DFT results

[MS2] Ti2GaN (R3m, rhombohedral) (remark: doubtful: it includes the strain energy of another functional's geometry): structural energy difference relative to the P63/mmc form = 28.47 meV atom⁻¹
[LAK] TiCoNiGa (I-4m2, tetragonal), external pressure of 4 GPa: average DOS within approximately ±0.2 eV of the Fermi level = 0.426 states/eV per atom, average vF = 2.251 10⁵ m/s
[HISS] yttrium orthoniobate (YNbO4) (P2/c, monoclinic), +1.2% strain applied along the [100] axis: calculated Eg^dir = 6.293 eV, strain energy = 1.433 meV atom⁻¹, σ (uniaxial, tension positive) = 3.200 GPa [expt.: unstrained YNbO4 (C2/c): optical gap 4.3 eV (luminescence excitation spectrum)]
[HISS+SOC] Ga2ZnGeO6 (R3): C33 = 377.3 GPa, C44 = 70.15 GPa, Poisson's ratio from the Hill-averaged bulk and shear moduli = 0.326, speed of sound (longitudinal, polycrystalline) = 7.468 km s⁻¹, isotropic aggregate VS = 3.797 km s⁻¹, Debye temperature (elastic) = 597.4 K
[PET-OMat-S (machine-learned potential)] Pd3PtAg2S6 (P-3m1, trigonal), external pressure of 8 GPa: minimum optical phonon frequency ω_min at the Γ point (imaginary modes negative) = 74.94 cm^-1
[DFT-LDA] barium silicide (BaSi2) (P4_332, cubic), -1% isotropic strain within the (111) plane: strain energy = 2.148 meV atom⁻¹, average in-plane normal stress (+ tensile, − compressive) = -1.460 GPa
[ωB97X] RbCsAu4P2 (I-4m2, tetragonal): calculated VBM–CBM gap = 5.2 eV
[PBEsol+DMFT] LaCoIrGe2 (I-4m2, tetragonal): largest long-lived d-shell local moment in the paramagnetic state = 0.280 μB, max. instantaneous d moment = 1.449 μB, mass enhancement factor = 1.286
[DFT (PBEsol)] Ti2HfMo2 (R-3m, rhombohedral): average DOS within approximately ±0.2 eV of the Fermi level = 1.225 states/eV per atom, shear modulus (VRH average) = 59.82 GPa, E_VRH = 159.5 GPa, C11 = 242.0 GPa, C12 = 139.1 GPa, C13 = 102.6 GPa
[HSE06 hybrid DFT] In3AlPSb3 (P3m1, trigonal) (remark: doubtful: it includes the strain energy of another functional's geometry): ΔEf = -0.2 eV per atom
[DFT-LDA] Ba4Cd2Sb3P (Cm, monoclinic), in the Ba4Zn2Sb3P lattice: calculated Eg^dir = 0.455 eV
[PET-OMAD-S (machine-learned potential)] TaW2CN2 (Amm2): ΔEf = -0.5 eV per atom
[DFT (PBEsol)] Pb3SnS4 (C2/m), +0.75% biaxial strain in the (001) plane: calculated VBM–CBM gap = 0.0 eV
[HSEsol] Ag4C2SO5 (Pm, monoclinic) (remark: doubtful: the cell and its end members may not have kept one structure): excess enthalpy over a mechanical mixture of P21/m Ag2CO3 and P21/m Ag2CS3 = -1.213 meV atom⁻¹
[DFT (PBEsol)] Zr2PdAl3 (R-3m, rhombohedral) (remark: without LO-TO splitting): maximum zone-center phonon frequency (no LO-TO splitting) = 454 cm^-1
[PET-OMAD-S+D3(BJ) (machine-learned potential)] Mg2ZnCd2S5 (Imm2, orthorhombic): ΔEf = -1.0 eV per atom
[DFT (PBEsol)] Gd3AlC (Pm-3m), -3.6% biaxial strain in the (001) plane, other dimensions held: mean nearest-neighbour distance = 2.561 Å, shortest Gd–neighbor distance in the first coordination shell = 2.349 Å, longest center-to-vertex distance in the Gd coordination polyhedron = 2.436 Å
[DFT (PBEsol)] Mg2ScZn (P4mm, tetragonal): ΔEf = -0.1 eV per atom
[r2SCAN+D3(BJ)-ATM] stannite Ag2ZnSiSe4: average volume per atom = 24 A^3/atom
[PET-OMat-S (machine-learned potential)] Sc3Zn2Ga (P-3m1, trigonal), -1.6% isotropic strain within the (0001) plane (remark: without LO-TO splitting): maximum zone-center phonon frequency (no LO-TO splitting) = 243 cm^-1
[DFT (PBEsol)] In3B2AsSb4 (R3m, rhombohedral): calculated VBM–CBM gap = 0.0 eV
[DFT (PBEsol)] NaLiBe2P2 (P-3m1): Debye temperature (elastic) = 612.6 K
[DFT (PBEsol)] double perovskite strontium aluminum niobate, -0.5% isotropic strain within the (110) plane: average volume per atom = 12 A^3/atom
[PET-OMat-S (machine-learned potential)] Zr4Sc2C3 (C2/m, monoclinic): shear modulus (VRH average) = 47.01 GPa, E_VRH = 122.5 GPa, largest normal-mode wavenumber at the simulation cell's Brillouin-zone center = 564.1 cm^-1, excess enthalpy over a mechanical mixture of R-3m Sc2C and R-3m Zr2C = 0.715 meV atom⁻¹, Poisson's ratio from the Hill-averaged bulk and shear moduli = 0.302, speed of sound (longitudinal, polycrystalline) = 5.645 km s⁻¹
[HSE06 hybrid DFT] Cd3HgS4 (P-43m) (remark: doubtful: it includes the strain energy of another functional's geometry): excess enthalpy over a mechanical mixture of F-43m CdS and F-43m HgS = 0.435 meV atom⁻¹
[HSE06 hybrid DFT] MgZnIn4O8 (F-43m, cubic), uniaxially strained by -2.25% along [111], zero transverse strain: calculated VBM–CBM gap = 3.3 eV
[r2SCAN meta-GGA] Mg5ZnO6 (P-3m1, trigonal): average lattice thermal conductivity at 300 K = 16.14 W/(m K), in-plane (⊥ c) lattice thermal conductivity at 300 K = 19.46 W/(m K), c-axis lattice thermal conductivity at 300 K = 9.512 W/(m K), average lattice thermal conductivity of the isotopically pure crystal at 300 K = 17.12 W/(m K)
[PET-OMAD-S (machine-learned potential)] CdZnSSe (Pm, monoclinic): ΔEf = -0.7 eV per atom
[PET-OMat-S (machine-learned potential)] Li2Ta2SeS3 (P3m1): C44 = 45.11 GPa, Poisson's ratio from the Hill-averaged bulk and shear moduli = 0.241, speed of sound (longitudinal, polycrystalline) = 4.591 km s⁻¹, isotropic aggregate VS = 2.682 km s⁻¹, Debye temperature (elastic) = 348.4 K
[DFT (PBEsol)] BaBe2PAs (I4mm): B0 = 68 GPa
[MACE-MPA-0 (machine-learned potential)] full-Heusler MnCo2Al (remark: without LO-TO splitting): maximum zone-center phonon frequency (no LO-TO splitting) = 325 cm^-1
[r2SCAN+SOC] CuAuSn (R-3m, rhombohedral): average DOS within approximately ±0.2 eV of the Fermi level = 0.339 states/eV per atom